hexagonal MoTe₂(0001)/cubic BeS(111)B junction by r2SCAN+rVV10 -> W_sep 0.325 J/m^2, shortest nearest-neighbor distance across the interface 3.05 Å, interface dipole potential step ΔV -1.09 eV
R3m MoS2(0001) on P-3m1 BaMg2P2(0001) by r2SCAN+rVV10 with HSE06 band edges -> valence-band offset (MoS₂ minus BaMg₂P₂) -0.515 eV, conduction-band offset (MoS₂ minus BaMg₂P₂) -0.861 eV
C2/m Ni3Sn4(001) on P42/nmc ZrO2(100) by r2SCAN+rVV10 -> shortest nearest-neighbor distance across the interface 1.92 Å, interface dipole potential step ΔV 1.21 eV
cubic LaS(100)/rhombohedral Ba₃Nb₂O₈(011̄2) junction by r2SCAN+rVV10 (remark: this method failed a lab check: work of separation) -> W_sep 0.751 J/m^2
NaCl-type LiI(111)/monoclinic CaTiSiO₅(100) junction by r2SCAN+rVV10 -> W_sep 0.588 J/m^2, shortest nearest-neighbor distance across the interface 1.83 Å, interface dipole potential step ΔV -0.231 eV
hexagonal Nb₃S₄(101̄0)/hexagonal Ti₂GaC(0001) junction by r2SCAN+rVV10 -> W_sep 3.17 J/m^2, shortest nearest-neighbor distance across the interface 2.28 Å, ΔΦ (Nb₃S₄ relative to Ti₂GaC) 0.0826 eV
1L-MoSeS/1L-W₀.₂₅Mo₀.₇₅Se₂ by r2SCAN+rVV10 with HSE06 band edges (remark: this method failed a lab check: barrier for holes) -> valence-band offset (W0.25Mo0.75Se2 minus MoSeS) 0.794 eV
orthorhombic SrCaSi(100)/orthorhombic Al₄CO₄(110) interface by r2SCAN+rVV10 with HSE06 band edges -> valence-band offset (SrCaSi minus Al₄CO₄) 3.06 eV, conduction-band offset (SrCaSi minus Al₄CO₄) -1.31 eV